Simulation summary

Task: estimate the vdW-DF2 result for Cu_{Mo} in A15 Mo3Sn (1-in-24 replacement).
Answer: ΔE_sub 1.02 eV

Task: estimate the rMS-RPBEl result for Ce_{La} in CaLa2Cu3 (P4/mmm, #123) (1-in-8 replacement) (remark: doubtful: it includes the strain energy of another functional's geometry).
Answer: ΔE_sub 0.25 eV

Task: estimate the DFT (LDA) result for Zr_{Nb} (site 1 of 2) in Nb3S4 (P-3m1, #164) (1-in-12 replacement) (remark: doubtful: it includes the strain energy of another functional's geometry).
Answer: ΔE_sub -1.38 eV

Q: What does DFT-PBEsol give for Hf_{Ta} in Ta3Al2C (P4_132, #213) (1-in-12 replacement)?
A: The ΔE_sub is -0.17 eV.

Q: What does DFT (r2SCAN) give for Cr_{Pt} in L10 PtMn (1-in-16 replacement) (remark: doubtful: it includes the strain energy of another functional's geometry)?
A: The ΔE_sub is 1.68 eV.

Q: What does DFT-PBEsol give for Si substituting for Cu in Bi2CuO4 (P4/ncc) (1 in 4) (remark: not the ground state)?
A: The ΔE_sub is -3.08 eV.

Q: What does DFT (r2SCAN) give for Ag_{Cu} (next to 3 Au, 5 In and 6 Ni) in Ni5AuCu2In4 (P3m1, #156) (1-in-6 replacement)?
A: The ΔE_sub is 0.22 eV.

Task: estimate the PET-OMAD-S (machine-learned potential) result for As substituting for Se (next to 3 Ta) in HfTaS2Se2 (Cm) (1 in 12) (remark: doubtful: it includes the strain energy of another functional's geometry).
Answer: ΔE_sub 1.22 eV

Q: What does r²SCAN+rVV10 give for Ba_{La} in LaTi2Rh2 (I4/mmm, #139) (1-in-5 replacement)?
A: The ΔE_sub is 1.25 eV.

Q: What does hybrid DFT (HSE06) give for vanadium replacing silicon in orthorhombic magnesium silicon nitride (1-in-8 replacement) (remark: doubtful: it includes the strain energy of another functional's geometry)?
A: The ΔE_sub is 1.24 eV.

Q: What does DFT (r2SCAN) give for In_{Nb} in palmierite-type Ba3Nb2O8 (R-3m, #166) (1-in-4 replacement)?
A: The ΔE_sub is 10.04 eV.

Q: What does hybrid DFT (HSE06) give for Lu_{Sc} (14-fold site) in Mg5Sc3 (Cmmm, #65) (1-in-12 replacement)?
A: The ΔE_sub is 0.00 eV.

Q: What does DFT-PBEsol give for Lu_{Pt} in fluorite-type PtSn2 (1-in-8 replacement)?
A: The ΔE_sub is 1.83 eV.

Task: estimate the hybrid DFT (HSE06) result for Ni_{Cu} (site 2 of 2) in Cu3Sn (I4/mmm, #139) (1-in-24 replacement).
Answer: ΔE_sub -0.37 eV

Task: estimate the optPBE-vdW result for Lu_{Y} (site 2 of 2) in LaY4Cu5 (P4/mmm, #123) (1-in-16 replacement) (remark: doubtful: it includes the strain energy of another functional's geometry).
Answer: ΔE_sub 0.01 eV

Task: estimate the HSE06+D3(BJ) result for Ga_{Sn} (next to 3 S and 3 Se) in Sn2GeS2Se4 (P3m1, #156) (1-in-8 replacement) (remark: doubtful: it includes the strain energy of another functional's geometry).
Answer: ΔE_sub 0.68 eV

Q: What does hybrid DFT (HSE06) give for Cd_{Au} (site 2 of 2) in MgAu6Ag (P-6m2, #187) (1-in-18 replacement) (remark: doubtful)?
A: The ΔE_sub is -0.10 eV.

Q: What does r²SCAN+D3(BJ)-ATM give for Zn_{Hg} in Ag2HgSiS4 (Pmn2_1, #31) (1-in-4 replacement)?
A: The ΔE_sub is -1.36 eV.

Q: What does hybrid DFT (HSE06) give for Zn substituting for Si (site 1 of 2) in alpha-Si3N4 (P31c) (1 in 12) (remark: doubtful: it includes the strain energy of another functional's geometry)?
A: The ΔE_sub is 7.33 eV.

Q: What does hybrid DFT (HSE06) give for Co_{Mo} (site 2 of 2) in α-nickel(II) molybdate (C2/m, #12) (1-in-4 replacement)?
A: The ΔE_sub is 8.16 eV.

Task: estimate the BLYP result for Ga substituting for Li in Li2BaMg2Si2 (R-3m) (1 in 14) (remark: doubtful: it includes the strain energy of another functional's geometry).
Answer: ΔE_sub 0.47 eV

Task: estimate the SOGGA result for Mo_{Ta} in Na2LiTaS4 (P-42m, #111) (1-in-4 replacement).
Answer: ΔE_sub 2.30 eV

Q: What does DFT-PBEsol give for N_{O} (site 3 of 5) in zinc molybdenum oxide (C2/m, #12) (1-in-16 replacement)?
A: The ΔE_sub is 4.55 eV.

Task: estimate the MS-B86bl result for Zn substituting for Ga in In3GaBi4 (P-43m) (1 in 4) (remark: doubtful: it includes the strain energy of another functional's geometry).
Answer: ΔE_sub 0.12 eV

Q: What does DFT-PBEsol give for Re_{Ta} in wolframite indium orthotantalate (1-in-4 replacement)?
A: The ΔE_sub is 5.72 eV.

Q: What does hybrid DFT (HSE06) give for Pt_{Ni} in Ti2Ni2Zn3 (R-3m, #166) (1-in-8 replacement)?
A: The ΔE_sub is -1.22 eV.

Task: estimate the hybrid DFT (HSE06) result for Hf_{Ti} (14-fold site) in Ti2Sn (P6_3/mmc, #194) (1-in-24 replacement).
Answer: ΔE_sub 0.07 eV

Task: estimate the DFT-PBEsol result for Fe_{Zr} in cubic zirconium pyrovanadate (Pa-3, #205) (1-in-4 replacement) (remark: doubtful).
Answer: ΔE_sub 7.88 eV

Q: What does hybrid DFT (HSE06) give for Al_{Si} (site 2 of 2) in Mg3Y2Si3N8 (Pm, #6) (1-in-6 replacement)?
A: The ΔE_sub is 1.75 eV.

Q: What does vdW-DF2 give for Pb_{Si} (3-fold site) in Sc2FeSi2 (C2/m, #12) (1-in-12 replacement) (remark: doubtful: it includes the strain energy of another functional's geometry)?
A: The ΔE_sub is 2.68 eV.

Task: estimate the hybrid DFT (HSE06) result for Cu_{Ir} (site 1 of 2) in TaIr (Pmma, #51) (1-in-12 replacement).
Answer: ΔE_sub 1.85 eV

Q: What does DFT (r2SCAN) give for Ga_{Co} in V6MnCo (P4/mmm, #123) (1-in-4 replacement)?
A: The ΔE_sub is 0.19 eV.